DFT results

We ran transition-state theory on optB88-vdW//r2SCAN+rVV10 (no better than guessing on published processes) on the initial uptake of Mo(C6H6)2 with no inhibitor on bare TiN(100) versus amorphous SiO2 with 4.1 OH per nm² (precursor at 10 Pa) (remark: r2SCAN+rVV10 missed its lab check on sticking probabilities; first steps on ideal surfaces, not a film's selectivity; one patch of a glass that a learned potential made; the limits are for a further step that takes 1 s or no time; the slab has a lower form; this approach missed its lab check on selectivity; uptake on SiO2 may be too low) and found that its lower limit of log10 of the uptake rate on TiN(100) over that on SiO2 (150 °C) is -7.0, its lower limit of log10 of the uptake rate on TiN(100) over that on SiO2 (250 °C) is -6.0, its lower limit of log10 of the uptake rate on TiN(100) over that on SiO2 (350 °C) is -5.0, its upper limit of log10 of the uptake rate on TiN(100) over that on SiO2 (150 °C) is -3.7, its upper limit of log10 of the uptake rate on TiN(100) over that on SiO2 (250 °C) is -0.2 and its upper limit of log10 of the uptake rate on TiN(100) over that on SiO2 (350 °C) is 2.1.
When wurtzite GaN alloyed with Sb at 4.17% of the cation sites (zero stress, one Ga46Sb2N48 special quasirandom structure (SQS), single-domain) is calculated with r²SCAN (remark: not checked against measurements; functionals disagree widely), the piezoelectric constant e33 is 0.21 C/m².
When zinc and vanadium co-doped AlN, rocksalt phase, at 4.17% and 2.08% of the cation sites, respectively (zero stress, one Al45Zn2VN48 special quasirandom structure (SQS)) is calculated with r2SCAN+rVV10 (remark: not checked against measurements), the lattice constant a is 4.050 Å.
We ran transition-state theory on HSE06-D3(BJ)//r2SCAN+rVV10 on the reaction O-H* + Mo(NMe2)4 → O-Mo(NMe2)3* + HNMe2 (Mo(NMe2)4 = tetrakis(dimethylamido)molybdenum) at a full inhibitor layer of bis(dimethylamino)dimethylsilane (bound by SiMe2(NMe2)2 + H* → SiC4H12N* + C2H7N; 1.8 per nm²), less one molecule per cell, on amorphous Al2O3 with 7.2 OH/nm² (1.11 nm² supercell, gas pressure 10 Pa) (remark: not checked against measurements; an unconfirmed saddle; its electronic state is in doubt; one patch of a glass that a learned potential made; the slab has a lower form; with estimated vibrations) and found that its Arrhenius activation energy of the reaction from the adsorbed state (250 °C) is 0.59 eV and its log10 of the rate constant of the reaction from the adsorbed state in s⁻¹ (250 °C) is 7.4.
When a Si dangling bond (backed by three Si, a centre of the Pb family) near the interface of Si2N2O on (001)-oriented Si (0.8 Å into the Si from interface 1, total charge 0, reaction: Si• + HF → Si-F + H) is calculated with r²SCAN (remark: one path at one site in one model; the released atom ends up bonded, not free; an end point may not be fully relaxed; not checked against measurements), the reverse barrier is 1.84 eV.
When an O atom (bonded to 3 In and 1 Zn; 3.37 Å from the defect) at an O vacancy (charge +2; the missing O was bonded to 4 In; nearest metals In at 2.1 Å, In at 2.2 Å, In at 2.4 Å, In at 2.8 Å and In at 3.6 Å) in In-Zn-O in the amorphous phase (In:Zn at. ratio 5:1) is calculated with LAK on r2SCAN geometries (remark: such values missed their lab check; a learned potential made the glass), the quadrupole coupling C_Q of ¹⁷O is -2.12 MHz.
We ran rev-vdW-DF2 on the reaction Ru(cyclo[C(CHCH3)CHCHCHCHCH])(CH2CHCHCH2)* → Ru(CH2CHCHCH2)* + cyclo[C(CHCH3)CHCHCHCHCH]* on Ru(10-11) (remark: this method puts whole depositions too far uphill; a bond is so stretched that an adsorbate may be little more than its pieces) and found that its reaction energy (each species adsorbed separately) is -0.36 eV.
We ran r2SCAN+rVV10//rev-vdW-DF2 on cyclo-CH(O)CHCHCHCHCHCHCH adsorbed on Cu(111) (remark: the same calculation in rev-vdW-DF2 missed its lab check) and found that its formation energy (against H2O(g), CH4(g) and H2(g)) is 10.66 eV.